First-principles data

Within r2SCAN, a (111)-oriented surface of Mg2AgGa3 in Pmm2 is found to have a surface energy per unit area of 0.69 J/m^2.

A (011)-oriented surface of Y16Al15RuO48 in P-1 was studied in r2SCAN, where its surface energy per unit area equals 1.69 J/m^2.